First-principles data

Q: What does r2SCAN meta-GGA give for Pd7O8 in Pm-3?
A: The magnetic moment is 0.2 μB/atom.

Q: What does r2SCAN meta-GGA give for RhCoCa₂N₂ in Pmmm?
A: The magnetic moment is 0.0 μB/atom.

Q: What does r2SCAN meta-GGA give for Pu₂TlF₇ in Cmmm?
A: The magnetic moment is 0.0 μB/atom.

Q: What does r2SCAN meta-GGA give for orthorhombic heptachromium tricarbide?
A: The magnetic moment is 0.0 μB/atom.